According to revPBE, Co2NiRuSi8 (C2/m, no. 12) ((010) biaxial strain, ε = -0.5%) (remark: doubtful: the average over energy may be far from the value at the Fermi level itself, and can even change the other way) has a mean density of states in a window of roughly ±0.4 eV centred on EF of 0.389 states/eV per atom.
According to DFT (PBE), RuW (Fd-3m, no. 227) has a mean density of states in a window of roughly ±0.4 eV centred on EF of 0.820 states/eV per atom and a total energy with respect to the R-3m-ordered phase of -11.30 meV per atom.
At the DFT (PBE) level, La2Ni5Cu5 (Amm2) (-1.5% biaxial strain in the (001) plane) shows a mean density of states in a window of roughly ±0.4 eV centred on EF of 0.539 states/eV per atom, an elastic strain energy of 4.124 meV per atom and an average of the two in-plane principal stresses (tension taken as positive) of -2.842 GPa.
At the r2SCAN meta-GGA level, Zr3Ti4N7 (Immm) (-2% biaxial strain in the (100) plane) shows a mean density of states in a window of roughly ±0.4 eV centred on EF of 0.372 states/eV per atom.
At the DFT-LDA level, BrMnP (Pca2_1, no. 29) (non-spin-polarized) (remark: doubtful) shows a mean density of states in a window of roughly ±0.4 eV centred on EF of 1.230 states/eV per atom.
According to DFT-LDA, ZrTaTi2Ge2Si6 (C2) has a mean density of states in a window of roughly ±0.4 eV centred on EF of 0.288 states/eV per atom.
At the DFT (PBEsol) level, C3HfTa2 (Cmmm, no. 65) shows a mean density of states in a window of roughly ±0.4 eV centred on EF of 0.279 states/eV per atom and a total energy with respect to the I4/mmm-ordered phase of -4.548 meV per atom.
According to r2SCAN meta-GGA, TbTe (I4/mmm, no. 139) (remark: not the ground state; doubtful) has a mean density of states in a window of roughly ±0.4 eV centred on EF of 1.283 states/eV per atom.
According to DFT (PBEsol), Co8Mo2NbTa (P3m1, no. 156) ([1-100] axis strained uniaxially by +2%) has a mean density of states in a window of roughly ±0.4 eV centred on EF of 1.482 states/eV per atom, a spin polarization around the Fermi energy of -5.61 %, a maximum local spin moment of 0.556 Bohr magnetons, an elastic strain energy of 5.388 meV per atom and a uniaxial stress (tension positive) of 6.917 GPa.
At the r2SCAN meta-GGA level, ZrTa2C3 (C2/c) shows a mean density of states in a window of roughly ±0.4 eV centred on EF of 0.271 states/eV per atom and a total energy with respect to the Immm-ordered phase of 0.193 meV per atom.
According to SCAN, B2 NiZn (remark: doubtful: the average over energy may be far from the value at the Fermi level itself, and can even change the other way) has a mean density of states in a window of roughly ±0.4 eV centred on EF of 0.485 states/eV per atom.
According to DFT (PBE), O7Pb3Ru2 (I4/mmm, no. 139) has a mean density of states in a window of roughly ±0.4 eV centred on EF of 0.526 states/eV per atom and a spin polarization around the Fermi energy of 0.03 %.
According to SCAN, HfN3Zr2 (P-6m2, no. 187) has a mean density of states in a window of roughly ±0.4 eV centred on EF of 0.236 states/eV per atom.
According to DFT (PBEsol), CSi11 (Pm, no. 6) ((001) biaxial strain, ε = +1%) has a mean density of states in a window of roughly ±0.4 eV centred on EF of 0.070 states/eV per atom.
According to r2SCAN meta-GGA, Cu6S5Se (Cm, no. 8) ((010) biaxial strain, ε = -1.6%) has a mean density of states in a window of roughly ±0.4 eV centred on EF of 0.344 states/eV per atom, an elastic strain energy of 4.206 meV per atom and an average of the two in-plane principal stresses (tension taken as positive) of -2.278 GPa.
At the DFT-LDA level, BaO6RuSrTi (I-4m2, no. 119) shows a mean density of states in a window of roughly ±0.4 eV centred on EF of 0.389 states/eV per atom, a spin polarization around the Fermi energy of -23.24 % and a maximum local spin moment of 1.106 Bohr magnetons.
According to DFT (PBE), As3Cu4Li4P (Amm2, no. 38) has a mean density of states in a window of roughly ±0.4 eV centred on EF of 0.330 states/eV per atom.
According to DFT (PBE), LaLiO4V (P4/nmm, no. 129) (non-spin-polarized) (remark: doubtful) has a mean density of states in a window of roughly ±0.4 eV centred on EF of 0.471 states/eV per atom.
At the BLYP level, Al2CNZr4 (P312, no. 149) shows a mean density of states in a window of roughly ±0.4 eV centred on EF of 0.367 states/eV per atom.
At the DFT (PBE) level, MoNi2Si2Ti (Pmc2_1, no. 26) shows a mean density of states in a window of roughly ±0.4 eV centred on EF of 0.629 states/eV per atom.
According to DFT (PBE), Fe2MnNi9 (P-3m1, no. 164) has a mean density of states in a window of roughly ±0.4 eV centred on EF of 0.835 states/eV per atom, a spin polarization around the Fermi energy of -40.95 % and a maximum local spin moment of 3.313 Bohr magnetons.
According to DFT (PBE), Pd3Ti2 (Cmcm, no. 63) (remark: doubtful: the average over energy may be far from the value at the Fermi level itself, and can even change the other way) has a mean density of states in a window of roughly ±0.4 eV centred on EF of 0.922 states/eV per atom.
At the DFT-LDA level, C14 Mn2Zr shows a mean density of states in a window of roughly ±0.4 eV centred on EF of 1.244 states/eV per atom, a spin polarization around the Fermi energy of 12.50 % and a maximum local spin moment of 0.980 Bohr magnetons.
According to DFT (PBEsol), Ag2AlCo2GaO6 (Pmm2, no. 25) (ferromagnetic configuration) has a mean density of states in a window of roughly ±0.4 eV centred on EF of 0.445 states/eV per atom, a spin polarization around the Fermi energy of -90.68 % and a maximum local spin moment of 2.521 Bohr magnetons.
According to DFT (PBE), CoNi4Si10 (R-3m, no. 166) ([0001] axis strained uniaxially by +0.75%) has a mean density of states in a window of roughly ±0.4 eV centred on EF of 0.241 states/eV per atom, an elastic strain energy of 0.489 meV per atom and a uniaxial stress (tension positive) of 1.652 GPa.
At the DFT (PBE) level, LiNiO2 (Imma, no. 74) shows a mean density of states in a window of roughly ±0.4 eV centred on EF of 0.439 states/eV per atom, a spin polarization around the Fermi energy of 27.28 %, a maximum local spin moment of 0.396 Bohr magnetons and a total energy with respect to the R-3m-ordered phase of 39.79 meV per atom.
According to SCAN, Ti2NbVS8 (Pmmm) has a mean density of states in a window of roughly ±0.4 eV centred on EF of 0.371 states/eV per atom, a spin polarization around the Fermi energy of 51.42 % and a maximum local spin moment of 1.429 Bohr magnetons.
At the DFT (PBE) level, N3Ti2Zr (P-3m1, no. 164) (17% unlike-species pairs, P3m1 ordering) shows a mean density of states in a window of roughly ±0.4 eV centred on EF of 0.376 states/eV per atom.
According to r2SCAN+rVV10, rhombohedral boron subnitride B13N2 (pressurized to 16 GPa) has a mean density of states in a window of roughly ±0.4 eV centred on EF of 0.172 states/eV per atom.
At the DFT (PBEsol) level, HfNb2O8Ti (Cmm2, no. 35) ([001] axis strained uniaxially by -1.5%) (remark: doubtful) shows a mean density of states in a window of roughly ±0.4 eV centred on EF of 0.490 states/eV per atom and a spin polarization around the Fermi energy of 21.21 %.
At the DFT-LDA level, ReSeS (P-3m1) shows a mean density of states in a window of roughly ±0.4 eV centred on EF of 0.896 states/eV per atom.
At the DFT (PBE) level, NbNiSi8Ti2 (Pmm2, no. 25) shows a mean density of states in a window of roughly ±0.4 eV centred on EF of 0.475 states/eV per atom.